Ca2LaVN4 (Pmn21)
functional: r²SCAN
electron effective mass me* along the c direction: 0.85 m0
b-axis electron effective mass: 1.5 m0
electron effective mass along a: 1.9 m0

trigonal LiRaCuF6 (P312)
functional: r²SCAN
electron mass m* in the basal (ab) plane: 32 m0
electron effective mass me* along the c direction: 34 m0